Simulation summary

Si0.5Ge0.5(001)/SiO2 interface with Si0.5Ge0.5 pseudomorphically strained to Si, Si dangling bond (backed by two Si and one Ge, a centre of the Pb family) near the interface, 0.9 Å into the Si0.5Ge0.5 from interface 1, total charge 0, reaction: Si-H + H2O → Si-OH + H2; HISS (remark: one path at one site in one model; the reactants have a lower arrangement; not checked against measurements); E_TS − E_IS 1.59 eV; energy change of the reaction (products minus reactants) -0.43 eV
amorphous In-Zn oxide (In:Zn = 1:1), Zn atom (bonded to 4 O; 2.32 Å from the defect) at an O vacancy holding one H (charge +1; as H on metal; the missing O was bonded to 2 In and 2 Zn; nearest metals Zn at 1.9 Å, In at 2.1 Å, In at 2.2 Å, Zn at 2.3 Å and Zn at 3.0 Å); r2SCAN meta-GGA (remark: not checked against measurements; a learned potential made the glass; without the cell's charged background, about 0.2 eV higher per unit of positive charge; with the core hole its sign may differ); initial-state Zn 1s core-level binding energy shift relative to the Zn average in the defect-free film 0.35 eV; initial-state Zn 1s core-level shift (CLS) from the same atom's binding energy in the pristine structure -0.05 eV
initially bare Si0.5Ge0.5(100), with buckled dimers (p(2×2)), after adsorbing 6.5 F per nm², removal of one surface atom as SiF4(g), 1.23 nm² cell; HSE06//r2SCAN+rVV10 (remark: not checked against measurements; a rebuilt layer, which a real surface needn't reach; an upper bound; one random arrangement of the alloy); ΔE_rem (minimum over sites found, any ligands supplied by the surface) 1.55 eV
amorphous In-Ga oxide (In:Ga = 1:2), In atom (bonded to 6 O at 2.14 to 2.42 Å), defect-free, quenched sample 8; LAK on r2SCAN geometries (remark: such values missed their lab check, which had only other elements; a learned potential made the glass; the sign means little, as η is near 1); C_Q (e²qQ/h) of ¹¹⁵In -168 MHz
gaseous WO2I, name: iododioxotungsten; binary-encounter-Bethe (BEB) theory on G0W0 levels//ωB97X-D3(BJ) (remark: not checked against measurements); maximum total EI cross section 12.5 Å²; E(σ_max) for electron-impact ionization 73 eV
clean GaAs(110), strained by −3.0% in its plane, neutral P atom on As's site, 1.27 nm² cell; RPBE//r2SCAN+rVV10 (remark: r2SCAN+rVV10 missed its lab check); ΔE_seg(L6→L1, the top layer), negative for favourable segregation 0.28 eV; segregation energy from the sixth atomic layer to the second atomic layer, negative if favourable 0.01 eV; energy change on moving the atom from the sixth layer to the third layer 0.05 eV; segregation energy from the sixth to the fourth atomic layer, negative if favourable 0.00 eV
BF2 adsorbed on Ir(100); RPBE//rev-vdW-DF2 (remark: the same calculation in rev-vdW-DF2 missed its lab check); formation energy relative to HF(g), BH3(g) and H2(g) -3.24 eV
clean (10-10) surface of AlN, reaction WF6 → WF5* + F* (dissociative adsorption), periodic surface cell, 0.93 nm²; RPBE//r2SCAN+rVV10 (remark: r2SCAN+rVV10 missed its lab check on barriers; a lower path may exist); activation energy from the adsorbed state -0.03 eV; saddle-point energy relative to the separated reactants -2.32 eV
OsAl (space group Pm-3m), free-standing 1.21 nm diameter [110] nanowire, 36 atoms per repeat, as Al18Os18; r2SCAN meta-GGA (remark: magnetic here, unlike the bulk, perhaps spuriously); average relaxation-induced bond strain with respect to the ideal as-cut geometry -1.1 %; maximum internuclear distance across the wire 10.9 Å
interstitial O in the GeO2/Ge(001) interface region, inside the amorphous GeO2 film, 5.2 Å off interface 1, 0 state bonded to 1 germanium and 1 oxygen, -2 state bonded to 2 germanium; HSE06 hybrid DFT (remark: one site in one model; shallow levels aren't counted; the defect moves or rebonds away from this site; its depth differs with its charge); equilibrium charge state at E_F = E_VBM of Ge 0.00 e; q at E_F = E_CBM of Ge -2 e
aqueous cleavage of the Ge-Ge bond of Ge(OGeH3)(GeH3)2-GeH3 (a cluster model of germanium under its native oxide) by F⁻, 3 extra explicit H2O, [etchant] = 1 M, direct route, no adduct; PBE0-D3(BJ)/SMD//B3LYP-D4 (remark: this method missed its lab check; the change with temperature is unreliable; ωB97M-V's barriers for Ge and SiGe are far above those from measured etch rates); log10 of the Eyring rate constant per bond (s⁻¹) at 80 °C and 1 M etchant -10.1
bare Pd(111), surface Pd atom (bonded to 9 Pd, and to W of the adsorbate; 0.1 Å above the adsorbate-free surface's top heavy atom; one of 2 alike) beside the adsorbed product of the step WCl5 → WCl4* + Cl*, coverage 0.95 per nm²; r2SCAN+rVV10 (remark: the product may have lower forms); shortest Pd–Pd bond length 2.67 Å; d_max(Pd–Pd) 2.89 Å; d(Pd–W_ads) 2.91 Å
a-InZnO (In:Zn = 1:2), O atom (bonded to 2 In and 2 Zn; to 2 In and 3 Zn without the defect; 2.99 Å from the defect) at interstitial H (charge -1; as a hydroxyl; nearest metals Zn at 2.4 Å, Zn at 2.5 Å, In at 2.9 Å, Zn at 3.0 Å and In at 3.1 Å); LAK on r2SCAN geometries (remark: such values missed their lab check; a learned potential made the glass; it may ionize in a larger cell; metals trap two of the electrons, and in HSE06 such forms are almost never as stable as charge +1; includes a lasting rearrangement of the glass); ¹⁷O C_Q 2.86 MHz
the gas-phase protolysis SiH3N(CH3)2 + HBr → SiH2BrN(CH3)2 + H2; CCSD(T)//ωB97X-D3(BJ); Δ_rH(298 K) -98.0 kJ/mol
Cu (space group Fm-3m), decohesion at a (111) layer of sulfur atoms substituting for copper, 6.03 S atoms/nm² (1 per 3 primitive surface cells), charge-neutral supercell, cleaved between atomic layers 2.06 Å apart; PBEsol on rescaled r2SCAN geometries (remark: the same calculation in r2SCAN missed its lab check); E_seg per S atom (bulk → relaxed cleavage surface, negative values weaken cohesion) -1.34 eV; relative change in relaxed cleavage energy compared with the pristine crystal -39.5 %
hydrogenated a-Si containing 10 atomic percent hydrogen (represented by H12Si108), reaction Si-H + NH3 → Si-NH2 + H2 of one molecule with one Si-H bond, one bond (d = 1.51 Å) picked for its low-lying product, attacked Si with 1 H and 3 Si neighbours, leaving H with 1 Si neighbours; r2SCAN+rVV10 (remark: a learned potential made the glass; some cells of the glass have a lower form); ZPE correction to the energy of the reactant complex (relative to the isolated molecule and pristine glass) 0.06 eV; ZPE correction to the reaction energy (relative to the free gas and the empty glass, by-product removed to the gas phase) -0.15 eV
ZnO, iridium-for-zinc substitution, charge +2, spin 1/2, about Cs symmetry, nucleus: O with 1 Ir at 1.92 Å and 3 Zn at 2.03 to 2.11 Å, 1.92 Å from the atom with the most spin; HSE06 hybrid DFT (remark: sensitive to the k-mesh); oxygen-17 hyperfine interaction tensor eigenvalue closest to zero -6.35 MHz; ¹⁷O principal hyperfine coupling constant (middle by magnitude) -9.75 MHz; ¹⁷O HFC principal value A_ii (greatest in magnitude) -57.4 MHz; A_iso^core(¹⁷O) 11.2 MHz
α-cristobalite SiO2(101) slab with 4.9 single Si–OH groups per square nanometer of surface, reaction O-SiH2I* + N2O → O-SiHI(OH)* + N2 (oxidant's insertion; following O-H* + SiH2I2 → O-SiH2I* + HI; the grafted Si is bonded to one O of the surface), slab area 1.63 nm² per cell; r2SCAN+rVV10; ZPE contribution to E_a (from the adsorbed state) -0.09 eV; zero-point vibrational energy (ZPVE) correction to the transition state energy with respect to the isolated reactants -0.07 eV; ZPE contribution to the adsorption energy of the intact reactant 0.02 eV; zero-point energy correction to the reaction energy (separated reactants to separated products) 0.01 eV
CH2C(CH2)NH/HfN(100) with mixed Hf/N termination; r2SCAN+rVV10//rev-vdW-DF2 (remark: the same calculation in rev-vdW-DF2 missed its lab check); formation energy relative to CH4(g), NH3(g) and H2(g) 1.50 eV
thermal ALD of ruthenium on Ru(0001) with RuF5 as the precursor, followed by NH3 and then H2, doses: 10 Pa for 2 s then 100 Pa for 10 s then 100 Pa for 10 s, with 5 s purges; a mean-field microkinetic model on r2SCAN+rVV10//rev-vdW-DF2 (worse than guessing on published processes) (remark: this model missed its lab check; self-limited growth); net Ru deposition per ALD cycle at 100 °C 1.7 atoms/nm²; net Ru deposition per ALD cycle at 400 °C 0.78 atoms/nm²
bare Mo(110), surface Mo atom (bonded to 10 Mo, and to C and Al of the adsorbate; 0.2 Å above the adsorbate-free surface's top heavy atom) beside the adsorbed product of the step AlHMe2 → AlMe2* + H*, coverage 0.89 per nm²; r2SCAN on r2SCAN+rVV10 geometries (remark: the product may have lower forms); Mo Bader charge (ground state) 0.17 e; Bader charge on Mo in the core-hole state, including the charge of the hole -0.30 e
Ge(100)-(2×1) slab with one OH at the same end of every dimer in a row and one H at the opposite end, surface O atom (bonded to Ge, and to Sn of the adsorbate; level with the adsorbate-free surface's top heavy atom) beside the adsorbed product of the step O-H* + Sn(NMe2)4 → O-Sn(NMe2)3* + HNMe2, adsorbed at a surface density of 0.78 × 10¹⁴ per cm²; HSE06 ΔSCF on r2SCAN+rVV10 geometries (remark: its lab check passed, but had no case like this; the product may have lower forms); O 1s core ionization energy (relative to the vacuum level of the surface with no adsorbate, calibrated using one experimental peak) 534.90 eV
a-GaZnO (Ga:Zn = 5:1), Ga atom (with a share of the trapped electrons; neighbours O at 1.84, 1.89 and 2.04 Å; H at 2.20 Å; nearest metal Ga at 2.39 Å; 1.92 Å from the defect) at an O vacancy holding one H (charge -1; as H on metal; the missing O was bonded to 3 Ga; nearest metals Ga at 1.9 Å, Ga at 2.0 Å, Ga at 2.5 Å, Ga at 2.9 Å and Zn at 3.0 Å); r2SCAN meta-GGA (remark: a learned potential made the glass; metals trap two of the electrons; includes a lasting rearrangement of the glass); increase in s-electron count within the atomic sphere relative to the same atom without the defect 0.16
CrF3(01-12) at its fivefold site, reaction Cr(acac)2* + F* + Hacac(g) → Cr(acac)3* + HF(g) at a top Cr atom (originally bonded to 5 F), 1.27 nm² cell; r2SCAN+rVV10 (remark: not checked against measurements; a state may be metastable; crowded by its periodic images); ligand-uptake reaction energy 2.09 eV
InGaZnO4 in the amorphous phase, O atom (bonded to 2 In, 1 Ga and 1 Zn; 2.06 Å from the defect) at an O vacancy with one H 4.2 Å away (charge -1; as H on metal; the missing O was bonded to 2 In, 1 Ga and 1 Zn; the metals nearest to the vacant site are In at 1.6 Å, In at 2.0 Å, Zn at 2.2 Å, Ga at 3.3 Å and Ga at 3.4 Å); r2SCAN meta-GGA (remark: not checked against measurements; a learned potential made the glass; metals trap two of the electrons, and in HSE06 such forms are almost never as stable as charge +1; without the cell's charged background, about 0.2 eV higher per unit of positive charge; with the core hole its sign may differ); initial-state O 1s core-level binding energy shift relative to the O average in the defect-free film -0.01 eV; initial-state O 1s core-level shift (CLS) from the same atom's binding energy in the pristine structure -0.04 eV
MgZn3Se4 (space group P-43m), Ti on Mg's site, an ordered alloy; G0W0@r2SCAN + r2SCAN relaxation energies (remark: less sure for a partly filled d or f shell; the host's gap may be too narrow; not converged with the cell's size; not checked against measurements); (+2/+1) double donor level above the valence band 1.15 eV
W2C (space group P-31m), fluorine interstitial defect, energetically preferred site, F with 8 C and 6 W neighbors, referenced to F2 gas; PBEsol on rescaled r2SCAN geometries (remark: not checked against measurements); solution energy without ZPE correction 0.42 eV; E_sol incl. r2SCAN ZPE 0.42 eV
MgZnO2 (space group Pmc21), Ba on Mg's site, an ordered alloy; HSE06 hybrid DFT; most positive stable charge state 1 e; lower limit of the stable charge states 0.00 e
Si3N4/Si(001), Si atom (bonded to 4 N at 1.69 to 1.79 Å; 2.8 Å from the defect's centre; 3.1 Å into the amorphous Si3N4 from the interface) at interstitial H (charge +1; 4.2 Å into the amorphous Si3N4 from the interface) in a stack; r2SCAN ΔSCF on HSE06 geometries (remark: atoms' shifts narrowly missed their lab check; one small model of the interface; the frozen core made Si's shifts 12% too large in test molecules; includes this model's interface dipole); ΔE_B(Si 2p) referenced to the mean E_B inside the Si without the defect 2.90 eV
thermal ALD of tungsten on W(110) with WCl6 as the precursor, followed by O2 and then CH3OH, doses: 10 Pa for 2 s then 100 Pa for 10 s then 100 Pa for 10 s, with 5 s purges; a mean-field microkinetic model on optB88-vdW//rev-vdW-DF2 (worse than guessing on published processes) (remark: this model missed its lab check; saturation is unsure, as dense layers rebuild the surface; no growth of W, with solid W17O47 favoured; that may be false, as this functional puts deposition too far uphill); net W deposition per ALD cycle at 100 °C 0.00 atoms/nm²; net W deposition per ALD cycle at 200 °C 0.00 atoms/nm²; net W deposition per ALD cycle at 300 °C 0.00 atoms/nm²; net W deposition per ALD cycle at 400 °C 0.00 atoms/nm²
4H-SiC, calcium-for-silicon substitution, 4H phase, 0 charge state, spin-1 state, on the Si k site, near-Cs symmetry; DD-PBE0 on HSE06 geometries (remark: such values missed their lab check; not corrected for spin contamination; D's sign means little); ZFS parameter D (spin-spin only) -1588 MHz; magnitude of the zero-field splitting parameter E (spin-spin contribution only) 487 MHz
polar orthorhombic (Pca21) Hf0.5Zr0.5O2 with Mg on 6.25% of the cation sites and compensating vacancies on 3.12% of the O sites, (001) film at -2% biaxial strain, one quasi-random Hf15Zr15Mg2O62 cell, uniform polarization reversal with oxygen crossing the cation planes, through Pbcm; r2SCAN meta-GGA (remark: not checked against measurements); ferroelectric switching energy barrier 149.3 meV per formula unit; relative energy of the reversed state (initial state = 0, dopants not redistributed) 18.2 meV per formula unit; ferroelectric polarization P_s along c, half of the total reversal 2P_s 70.0 μC/cm²